Calculated properties

Hf3Sn2Se8 in R-3m
functional: r2SCAN+rVV10
magnetization M: 0.00 μB/atom

Rb$_{4}$Ti$_{3}$F$_{13}$ in I-4m2
functional: r2SCAN+U
atomic volume: 17.4 A^3/atom

Rb$_{2}$RuBr$_{6}$ in I4/mmm
functional: r²SCAN
ΔE$_{f}$: -1.17 eV atom⁻¹

Th$_{4}$Pa$_{3}$Ru$_{3}$ in Cmcm
functional: r²SCAN
remark: the magnetic order is undecided
magnetization M: 0.11 μB/atom

PdPtBr$_{8}$ in I-4
functional: r2SCAN+rVV10
magnetization M: 0.00 μB/atom

Li3SbS4 in Pmn21
functional: PBE
ΔE$_{f}$: -0.86 eV atom⁻¹

metavanadic acid in Pnma
functional: r2SCAN+rVV10
ΔE$_{f}$: -2.06 eV atom⁻¹

Pb2FeReO6 in Imma
functional: r2SCAN+U
site magnetic moment (max.): 3.91 μ_B
μ$_{0M}$: 0.00 T
magnitude of the spin polarisation P at the Fermi energy: 0.0 %
ferromagnetic stabilization energy relative to the lowest competing magnetic order: -9 meV per magnetic atom